DFT results

DFT-r2SCAN gives a Ga atom (bonded to 5 O; to 6 O without the defect; 2.33 Å from the defect) at an O vacancy (charge +2; the missing O was bonded to 3 Ga; nearest metals Ga at 2.0 Å, Ga at 2.0 Å, Ga at 2.3 Å, Ga at 2.8 Å and Ga at 3.0 Å) in amorphous InGaO_x (In/Ga = 1/5) (remark: not checked against measurements; a learned potential made the glass; without the cell's charged background, about 0.2 eV higher per unit of positive charge; with the core hole its sign may differ) a Ga 1s XPS binding energy shift (initial-state approximation) referenced to the mean of all Ga sites in the defect-free film of 0.52 eV and an initial-state ΔBE(Ga 1s) vs. the same atom without the defect of 0.59 eV.

DFT-r2SCAN gives a Ga atom (bonded to 4 O; 3.20 Å from the defect) at an O vacancy holding one H (charge -1; as H on metal; the missing O was bonded to 3 Ga; nearest metals Ga at 1.4 Å, Ga at 1.7 Å, Ga at 2.1 Å, Ga at 3.1 Å and Ga at 3.5 Å) in amorphous form of Ga2O3 (remark: not checked against measurements; a learned potential made the glass; metals trap two of the electrons; without the cell's charged background, about 0.2 eV higher per unit of positive charge; with the core hole its sign may differ) a Ga 1s XPS binding energy shift (initial-state approximation) referenced to the mean of all Ga sites in the defect-free film of -0.01 eV and an initial-state ΔBE(Ga 1s) vs. the same atom without the defect of -0.22 eV.